Simulation summary

Formula, Space group, System, Theory, Result
NH₄GaHBr₃, P2₁3, -, r2SCAN meta-GGA, field gradient Vzz at Ga -14.33 10²¹ V/m²; asymmetry η of the gradient at Ga 0.00; quadrupole resonance frequency of ⁶⁹Ga 29.62 MHz; quadrupole coupling of ⁶⁹Ga 59.24 MHz
Ga₂GeS₅, Imm2, element: Ga, r2SCAN meta-GGA, field gradient Vzz at Ga -5.81 10²¹ V/m²; asymmetry η of the gradient at Ga 0.15; quadrupole coupling of ⁶⁹Ga 24.01 MHz; quadrupole resonance frequency of ⁶⁹Ga 12.05 MHz